Computed values

| compound | system | theory | remark | result |
|---|---|---|---|---|
| hcp Ru(0001) / 7.1 N atoms per nm² / fcc Rh(111) junction | listed from the bottom up, strained by up to 0.3%, close-packed rows parallel | DFT (r2SCAN) | an idealized interface | mean Bader charge of the interlayer's N atoms -0.91 e; shortest N-Ru contact 1.90 Å; shortest N-Rh contact 1.88 Å |
| protonolysis channel of the gas-phase MoCl₄ + HN(CH₃)₂ reaction leading to Mo(N(CH₃)₂)Cl₃ + HCl | - | transition-state theory with Eckart tunneling on ωB97M-V//ωB97X-D3(BJ) | this method missed its lab check on rates | log10 k_HPL at 100 °C (k in cm³/molecule/s) -18.4; log10 k_HPL at 200 °C (k in cm³/molecule/s) -17.4; log10 k_HPL at 300 °C (k in cm³/molecule/s) -16.8; log10 k_HPL at 400 °C (k in cm³/molecule/s) -16.2 |
| a single Cu adatom at an A step (with a square microfacet), with W in every second site of its edge, of Cu(111) | - | transition-state theory on RPBE with PBEsol's prefactor | the same calculation in r2SCAN+rVV10 missed its lab check on barriers; the slab's magnetism may be an artefact; the added element's arrangement is assumed | periphery-diffusion hopping rate per path along the foot of the step at 25 °C 450000 s⁻¹; periphery-diffusion hopping rate per path along the foot of the step at 100 °C 1.1e+07 s⁻¹; periphery-diffusion hopping rate per path along the foot of the step at 250 °C 4.4e+08 s⁻¹; periphery-diffusion hopping rate per path along the foot of the step at 400 °C 3.4e+09 s⁻¹ |
| amorphous 1:1:2 indium-gallium-zinc oxide | O atom (neighbours Zn at 1.92 Å (which has 4 O), Zn at 1.97 Å (6 O), In at 2.12 Å (5 O), Ga at 2.17 Å (6 O); 2.95 Å from the defect) at an O vacancy (charge 0; the missing O was bonded to 1 In, 1 Ga and 2 Zn; nearest metals Zn at 1.8 Å, Ga at 2.1 Å, In at 2.5 Å, Zn at 2.6 Å and Zn at 2.9 Å), 1 eV broadening, energy scale calibrated to ZnO's measured peak | r²SCAN with half a core hole | not checked against measurements; a learned potential made the glass | O K-edge absorption cross section at the 1st of 3 peaks 1.18 Mb; O K-edge absorption cross section at the 2nd of 3 peaks 0.93 Mb; O K-edge absorption cross section at the 3rd of 3 peaks 0.51 Mb |
| non-crystalline In-Ga oxide of metal composition In:Ga = 3:1 | Ga atom (bonded to 4 O at 1.80 to 1.92 Å) (the higher in coupling of 2 such), defect-free, quenched sample 3 | DFT (r2SCAN) | such values missed their lab check; a learned potential made the glass | C_Q(⁷¹Ga) 21.0 MHz; electric field gradient asymmetry parameter 0.62 |
| non-crystalline In-Zn oxide of metal composition In:Zn = 1:3 | O atom (bonded to 4 In; 3.63 Å from the defect) at interstitial H (charge +1; as a hydroxyl; nearest metals Zn at 2.4 Å, Zn at 2.5 Å, Zn at 2.6 Å, In at 2.7 Å and Zn at 2.8 Å) | HSE06 on r²SCAN geometries | such values missed their lab check; a learned potential made the glass; includes a lasting rearrangement of the glass | ¹⁷O quadrupole coupling C_Q (eQV_zz/h) 3.68 MHz |
| amorphous SiO₂ with a surface Si-CH₃ density of 4.1 nm⁻² | C atom (in CHF2; bonded to H and 2 F, and to C of the surface) of reacted CF2 (turned into CHF2 (with H from the slab, on C)), coverage 0.69 per nm² | r²SCAN on r²SCAN+rVV10 geometries | one small patch, and a learned potential made the glass; other products may be lower | Bader effective charge of carbon in the ground state 1.13 e; Q_Bader of C (final state, incl. core-hole charge) 0.20 e; Bader electrons gained by the adsorbate upon core-hole creation (overestimates the charge transfer) 0.62 |
| OH/4H-SiC(0001) (one OH on every first-layer Si) | reaction O-H* + MoO2Cl2 → O-MoOCl2(OH)*, 0.98 nm² cell | HSE06-D3(BJ)//r²SCAN+rVV10 | r2SCAN+rVV10 missed its lab check on barriers; a higher saddle may lie on the way; a lower path may exist; an unconfirmed saddle; on the hexagonally stacked one of this polytype's two terraces | energy barrier with respect to the adsorbed state 1.66 eV; transition-state energy relative to the separated reactants 1.15 eV |